Simulation summary

Li₃Pt₂Si (I4₁/amd)
functional: r²SCAN
volume-normalized absorption cross section of a small nanosphere in water (400–700 nm): 20 μm²/μm³
volume-normalized absorption cross section of a small nanosphere in water (700–1350 nm): 4.9 μm²/μm³

Pt₉Zn₂Sn (P4/mmm)
functional: r²SCAN
unscreened Drude plasma frequency ħω_p: 4.49 eV
minimum unscreened plasma energy over polarizations: 3.69 eV
lowest plasmon energy ħω_pl: 21.36 eV
total solar absorptance of an opaque surface: 37 %
T_lum (film thickness 10 nm): 12 %
hyperbolic bandwidth: 0.00 eV

Pd₉Pt₂Zn (P4/mmm)
functional: r²SCAN
average QTAIM atomic volume of Pd: 14.8 Å³
average QTAIM atomic volume of Pt: 16.9 Å³
average QTAIM atomic volume of Zn: 11.1 Å³

SrCd (Pm-3m)
functional: r²SCAN
elastic shear modulus: 16.4 GPa
Young modulus: 40.9 GPa
Poisson's coefficient ν: 0.25
theoretical density: 5.03 g/cm^3
bulk modulus (K): 26.9 GPa
universal anisotropy index (5G_V/GR + KV/KR − 6): 0.66

RbK₂TiCl₆ (P1)
functional: r²SCAN+U+rVV10
Rb 4p orbital occupancy per atom: 6.0
occupied Rb 4p band centre relative to the VBM: -10.14 eV
K 3p orbital occupancy per atom: 6.0
occupied K 3p band centre relative to the VBM: -13.01 eV
Ti 3d orbital occupancy per atom: 2.4
occupied Ti 3d band centre relative to the VBM: -2.50 eV

AgPdSnSe₄ (Imma)
functional: r²SCAN
Ag 4d orbital occupancy per atom: 9.8
EF-referenced center of mass of the occupied Ag 4d partial DOS: -4.20 eV
Pd 4d orbital occupancy per atom: 8.8
EF-referenced center of mass of the occupied Pd 4d partial DOS: -3.73 eV
Sn 5s orbital occupancy per atom: 1.3
EF-referenced center of mass of the occupied Sn 5s partial DOS: -8.23 eV

Ca₂PtO₄ (Cmmm)
functional: r²SCAN
calculated bandgap: 1.7 eV

Ca₅In₆ (Immm)
functional: r²SCAN
hyperbolic bandwidth: 0.00 eV
absorptive part ε2 of the interband dielectric function averaged from 800 to 2500 nm: 29

Li₂Mn₃PuS₆ (C2/m)
functional: r²SCAN
Li-site Vzz: -0.012 ×10²¹ V/m²
Li quadrupolar asymmetry parameter ηQ: 0.93
Li quadrupolar coupling magnitude: 0.011 MHz
highest-frequency Li NQR line: 0.006 MHz

Y2MgAu2 (P4/mbm)
functional: r²SCAN
CIELAB lightness: 78
a* (CIELAB colour): 2
color parameter b*: 0.00
CIELAB chroma C*: 2

Po (R-3m)
functional: r²SCAN+rVV10
Po 6p orbital occupancy per atom: 4.0
EF-referenced center of mass of the occupied Po 6p partial DOS: -3.10 eV

NiInZrSe₃ (P2₁/m)
functional: r²SCAN
mean net atomic charge of Ni from Bader analysis: 0.23 e
mean net atomic charge of In from Bader analysis: 0.73 e
mean net atomic charge of Zr from Bader analysis: 1.94 e
mean net atomic charge of Se from Bader analysis: -0.97 e

Ru₄CuGa₅ (P4/mmm)
functional: r²SCAN
density of states at the Fermi level: 0.59 per eV per atom

Ir₂AuSi₄ (R-3m)
functional: r²SCAN
remark: elastically unstable
theoretical density: 10.3 g/cm^3

LaAg₂Zn₃ (P6/mmm)
functional: r²SCAN
average QTAIM atomic volume of La: 23.1 Å³
average QTAIM atomic volume of Ag: 19.9 Å³
average QTAIM atomic volume of Zn: 17.4 Å³

Ti₂TaAl (Cmcm)
functional: r²SCAN
remark: metallic, and in good metals electrons carry most of the heat
Pugh ratio (K/G): 2.09
longitudinal sound velocity: 5.55 km/s
S-wave velocity VS: 3.00 km/s
average elastic wave velocity vm: 3.35 km/s
Debye temperature (ΘD): 390 K
theoretical minimum κL: 0.98 W/m-K

Ca₈AgIn₂ (C2/m)
functional: r²SCAN
E_f: -0.3 eV atom⁻¹

La₂PdGa₂ (C2/m)
functional: r²SCAN
ωp: 2.50 eV
square root of the mean-square Fermi velocity: 3.10 ×10⁵ m/s
ρ·λ: 26.8 ×10⁻¹⁶ Ω m²
ħω_p,min: 1.70 eV
ωp,max: 3.28 eV
ρλ along the most favorable axis: 16.4 ×10⁻¹⁶ Ω m²

LaTiBi₃ (Pbcm)
functional: r²SCAN+rVV10
V/N: 29 Å^3/atom

Ca₃Au₃Zn (C2/m)
functional: r²SCAN
mean net atomic charge of Ca from Bader analysis: 1.41 e
mean net atomic charge of Au from Bader analysis: -1.40 e
mean net atomic charge of Zn from Bader analysis: 0.00 e

Ba2PtSe (P4/mmm)
functional: r²SCAN+rVV10
in-plane (ab) electron effective mass: 0.23 m0
electron effective mass along c: 5.5 m0

CuVS₂ (P6₃/mmc)
functional: r²SCAN
average electron effective mass: 0.32 m0

Na₄Y₃MoO₈ (R-3m)
functional: r²SCAN+U
E_f: -2.8 eV atom⁻¹

CsIn₂Sn₂Cl₇ (Imm2)
functional: r²SCAN+rVV10
Sn–Cl nearest-neighbor distance: 2.54 angstrom
In–Cl nearest-neighbor distance: 2.82 angstrom
Cs–Cl nearest-neighbor distance: 3.54 angstrom